First-principles data

Compound & Space group & Method & Result \\
\hline
K$_4$MnNp$_3$S$_8$ & R$\bar{3}$m & r2SCAN+rVV10 & formation energy from the elements -1.76 eV/atom \\
MgHf4SnC2 & P-6m2 & r²SCAN & density of electronic states at ε$_F$ 0.30 per eV per atom \\